formula	system	functional	remark	distance the Si atom is displaced outwards [Å]	number of bonds anchoring the silicon atom to the surface that remain
amorphous SiO2 bearing 1.4 free OH groups per nm²	top Si atom (originally bonded to 4 O) carrying 3 Me2amd (the surface has 3 H on its O atoms; Me2amd = N,N'-dimethylacetamidinate), A = 1.45 nm² per surface cell	r2SCAN+rVV10	a state may be metastable; another Si also takes a fifth neighbour, which the equation doesn't show; one patch of a glass that a learned potential made; the site is in a strained three-membered ring; the surface is metastable, as it has a lower form	2.39	1